DFT results

* Sr$_3$SiO in Imma, -0.5% biaxial strain in the (100) plane: PET-OMat-S+D3(BJ) (machine-learned potential) E$_{strained}$ − E$_{unstrained}$ 0.410 meV atom⁻¹, mean in-plane normal stress in the tension-positive convention -0.558 GPa
* InCaF$_6$ in Fm$\bar{3}$m: LDA volume per atom 19.1 Å3/atom
* Mg$_4$SSe$_2$Te in C222, +1.6% uniaxial strain along [001]: PET-OMat-S (machine-learned potential) volume per atom 27.7 Å3/atom
* Mn$_3$AgNi in Cm: PBEsol (remark: doubtful) density of states within about 0.2 eV of the Fermi energy 0.767 states/eV per atom, spin polarization near E$_F$ -12.40 %
* SnLu$_3$C in Pm$\bar{3}$m: LDA volume per atom 19.8 Å3/atom
* wolframite-type NbGaO$_4$: MACE-MPA-0 (machine-learned potential) G$_{Hill}$ 61.67 GPa, E$_{Hill}$ 165.6 GPa, ν$_{VRH}$ 0.343, polycrystalline P-wave velocity 6.763 km/s, transverse elastic wave velocity in the polycrystal 3.306 km/s, Debye temperature derived from elastic moduli 495.4 K
* Ga$_7$Ge$_5$ in Cm: optB86b-vdW density of states within about 0.4 eV of the Fermi energy 0.440 states/eV per atom
* Sn$_4$PdCa in Cmcm: PET-OMat-S (machine-learned potential) volume per atom 25.6 Å3/atom
* CeCs$_2$Cl$_6$ in P$\bar{3}$m1: PBEsol stiffness matrix element C33 20.76 GPa, stiffness matrix element C44 5.20 GPa, ν$_{VRH}$ 0.292, polycrystalline P-wave velocity 2.503 km/s, transverse elastic wave velocity in the polycrystal 1.356 km/s, Debye temperature derived from elastic moduli 142.2 K
* TaMo$_2$TiSi$_4$ in Pmm2, +2.4% biaxial strain in the (100) plane, other dimensions held: AM05 calculated band-gap energy 0.00 eV
* Al$_8$Pt$_4$RhIr in P2/m: LDA density of states within about 0.4 eV of the Fermi energy 0.167 states/eV per atom
* LaKI$_4$ in P4/mmm: RS-DDH calculated minimum direct band gap 3.900 eV
* MoPt4 in R-3m: MACE-MPA-0 (machine-learned potential) volume per atom 15.6 Å3/atom
* Sn$_2$As$_3$O$_{10}$ in Cm: r²SCAN average As-site bond length (4 nearest neighbors) 1.713 angstrom
* In$_2$O$_6$BrCl in R3m: BLYP Debye temperature derived from elastic moduli 146.2 K
* Cd$_3$Be$_2$Se$_4$Te in Imm2: mBEEF (remark: doubtful: it includes the strain energy of another functional's geometry) E$_{form}$ -0.62 eV atom⁻¹